We ran r2SCAN+U on spodiosite-type Ca2CrO4Cl and found that its vibrational free energy F_vib at T = 50 K is 61 meV/atom, its vibrational free energy F_vib at T = 100 K is 60 meV/atom, its vibrational free energy F_vib at T = 200 K is 49 meV/atom, its vibrational free energy F_vib at T = 298 K is 29 meV/atom, its vibrational free energy F_vib at T = 600 K is -67 meV/atom and its vibrational free energy F_vib at T = 1000 K is -250 meV/atom.